First-principles data

Crystal, Space group, System, Method, Remark, Top optical phonon [cm⁻¹]
hcp Ag, P63/mmc, -2% biaxial strain in the (11-20) plane, DFT (r2SCAN), without LO-TO splitting, 174